First-principles data

rhodium (Rh) (Fm-3m), In impurity on the (111) surface, unreconstructed, with the B step (close-packed, with a triangular microfacet), on the vicinal (332) surface with terraces 12.3 Å wide, one In per 8.0 Å of step, with In as an adatom on the terrace, in an fcc hollow | DFT-PBEsol (remark: not checked against measurements; on a coarse k-mesh) | energy above the most favorable adatom position on the terrace 0.02 eV